| Compound | Case | Method | Remark | Result |
|---|---|---|---|---|
| α-cristobalite SiO2(101) with 4.9 single silanols per nm² | C atom (in C7H11HfO2; bonded to H, 2 C and Hf; one of 4 alike) of the adsorbed product of the step O-Hf(MeCp)2(OMe)* + H2O → O-Hf(MeCp)(OH)(OMe)* + MeCpH (earlier: Hf(MeCp)2Me(OMe) binds at O-H and loses Me as CH4), coverage 0.61 per nm² | r2SCAN ΔSCF on r2SCAN+rVV10 geometries | its lab check passed, but had no case like this; the product may have lower forms | C 1s core-electron binding energy (CEBE) from the adsorbate-free substrate's vacuum level on a scale anchored to one measured line 290.39 eV |
| gas-phase reaction VCl3(SMe) → VCl3 + SMe | - | ωB97M(2)//PBE0-D3(BJ) | not checked against measurements | bond dissociation enthalpy at 298 K 250.5 kJ mol⁻¹ |
| Nb_W-V_Se defect pair in a free-standing 2H-WSe₂ monolayer | - | dielectric-dependent range-separated hybrid r2SCAN | depends on the cell's size; a charge is only barely stable; such values missed their lab check | (0/+1) donor level above the valence band 0.04 eV; (0/+1) donor level below the conduction band 2.54 eV; vacuum-referenced (+1/0) charge transition level -5.73 eV |
| perovskite SrTiO3 with 1 Hf for Ti in 4 formula units | (001) film at 0% biaxial strain, space group P1 | r2SCAN+rVV10 | not checked against measurements; for one orientation of the dopants | average bond length at the Sr sites 2.742 Å; length of the shortest bond to any strontium atom 2.553 Å; Sr effective coordination number 10.7; largest strontium shift from the ideal position 0.11 Å; average bond length at the Hf sites 2.057 Å; length of the shortest bond to any hafnium atom 2.044 Å |